r2SCAN+D3(BJ) predicts that Mg3ZnSn2O8 [R-3m] has a mean electron mass of 0.28 m_e.
r2SCAN predicts that CaZn2Al [R-3m] has a density of states within about 0.2 eV of the Fermi level of 0.401 states/eV per atom, a mean Fermi velocity of 7.523 10⁵ m/s, a Drude plasma energy (mean over directions) of 5.857 eV, a Drude plasma energy (in the basal plane) of 6.352 eV, a Drude plasma energy (along c) of 4.715 eV and a resistivity times mean free path, ρλ (mean over directions) of 12.32 10⁻¹⁶ Ω m².
HSE06 predicts that GaBP2 [P3m1] (biaxial ε∥ = +1.6%, (10-10) plane) has a theoretical smallest direct gap of 1.740 eV.
r2SCAN+D3(BJ) gives Al4Se3SH4 [P1] a highest zone-centre vibration of the computed cell of 4365 cm⁻¹.
PBEsol predicts that BaZn [P4/mmm] (on the lattice of BaMg) has a phonon-limited resistivity at 300 K of 44.8 μΩ cm.
OFR2 gives Ta6Zn2AlIn3 [I4mm] a volume of 17.4 Å³/atom.
rVV10 predicts that In3GaSe3S [Cm] (at 6 GPa) has a lowest optical phonon at the zone centre (negative if imaginary) of 41.22 cm⁻¹.
HSE06 predicts that Ta3Cu2 [I4/mmm] has a density of states within about 0.2 eV of the Fermi level of 0.432 states/eV per atom.
PET-OMAD-S (machine-learned potential) predicts that La2Ge2Se [R-3m] (P = 2 GPa) has a volume of 24.5 Å³/atom.
PBEsol gives Zr3In [Pm-3n] a bulk modulus of 106 GPa.
PBEsol predicts that Zn4SSe2Te [R3m] has a hole mass (harmonic mean over directions) of 0.231 m_e, a shear modulus (Hill average) of 28.31 GPa, a Young's modulus (Hill average) of 73.78 GPa, an elastic constant C11 of 106.6 GPa and an elastic constant C12 of 42.34 GPa.
HSE06 predicts that wolframite-type nickel(II) molybdate [P2/c] (ε_[100] = -1.2%, uniaxial) (remark: not the ground state) has a net moment of 0.33 μB/atom.
PET-OMat-S (machine-learned potential) predicts that manganese aluminum germanide [I4mm] (remark: without LO-TO splitting) has a top optical phonon of 390 cm-1.
MS-PBEl predicts that lonsdaleite germanium (biaxial ε∥ = +0.8%, (0001) plane) has a theoretical band gap of 0.00 eV.
HSE06 predicts that Ba2RhNbO6 [Fm-3m] has a theoretical band gap of 2.87 eV.
PBEsol predicts that SrCaMo2O8 [I-4] has a volume of 13.6 Å³/atom.
DD-PBE0 predicts that GaAl3BP5 [R3m] (biaxial ε∥ = -1%, (0001) plane) has a theoretical smallest direct gap of 1.703 eV.
LDA predicts that Sr2NiCuSb2 [P-6m2] (biaxial ε∥ = +1.2%, (0001) plane) has a density of states within about 0.2 eV of the Fermi level of 0.622 states/eV per atom, an energy relative to the unstrained cell of 3.391 meV/atom and a mean in-plane stress, positive in tension of 1.982 GPa.
r2SCAN gives CaLiSn [I4/mmm] (on the lattice of CaLiBi) a lowest optical phonon at the zone centre (negative if imaginary) of 58.81 cm⁻¹.
r2SCAN gives Sb2AlAs3 [P-3m1] a density of states within about 0.2 eV of the Fermi level of 0.352 states/eV per atom, a Drude plasma energy (mean over directions) of 6.134 eV, a Drude plasma energy (in the basal plane) of 6.015 eV, a Drude plasma energy (along c) of 6.364 eV, a resistivity times mean free path, ρλ (mean over directions) of 12.50 10⁻¹⁶ Ω m² and a resistivity times mean free path, ρλ (in the basal plane) of 13.04 10⁻¹⁶ Ω m².
PBEsol predicts that MgCd3S2Se2 [R-3m] (remark: without LO-TO splitting) has a top optical phonon of 289 cm-1.
PET-OMAD-S (machine-learned potential) gives Al6AsSb5 [P3m1] a lowest optical phonon at the zone centre (negative if imaginary) of 34.61 cm⁻¹, a mean lattice thermal conductivity at 300 K of 24.95 W/(m K), a lattice thermal conductivity across the c axis at 300 K of 26.69 W/(m K), a lattice thermal conductivity along the c axis at 300 K of 21.47 W/(m K) and a mean lattice thermal conductivity at 300 K with a single isotope of each element of 25.31 W/(m K).
vdW-DF-cx predicts that SrBi2O4 [C2/m] (-2% uniaxial strain along [001]) has a theoretical band gap of 2.62 eV.
PBEsol+DMFT gives CsVS2 [C2/c] (ε_[010] = -2%, uniaxial) a largest lasting moment of a d shell in the paramagnet of 0.778 μB, a largest instantaneous moment of a d shell of 1.845 μB and a mass enhancement of the quasiparticles of 1.994.
r2SCAN gives WFe2Ni [P4/mmm] (P = 2.5 GPa) (remark: without LO-TO splitting) a top optical phonon of 284 cm-1.
HISS+SOC predicts that Mg2Au3Sb [P-3m1] (on the lattice of Mg2Ir3Sb) has a density of states within about 0.2 eV of the Fermi level of 0.209 states/eV per atom.
PBEsol gives In2PbBr2I2 [C2/m] a volume of 36.7 Å³/atom.
r2SCAN predicts that HfNbSi4C6 [Cm] has a mean distance from the Nb site to its 4 nearest neighbours of 2.100 Å.
PBEsol gives TaTi2N3 [Amm2] (remark: without LO-TO splitting) a top optical phonon of 577 cm-1.
PBEsol gives YNiSb [F-43m] (-2.4% biaxial strain in the (001) plane) a density of 7.527 g/cm³, a mean distance to the nearest neighbour of 2.683 Å, a shortest distance from Y to its first shell of neighbours of 2.683 Å, a longest distance from Y to its first shell of neighbours of 2.683 Å and a strain normal to the (001) plane of 1.201 %.
r2SCAN predicts that Sr2CN2F2 [P-3m1] (remark: without LO-TO splitting) has a top optical phonon of 2120 cm-1.
r2SCAN+D3(BJ)+SOC predicts that Cs2Ga2SeTe3 [C2] has a theoretical band gap of 1.68 eV.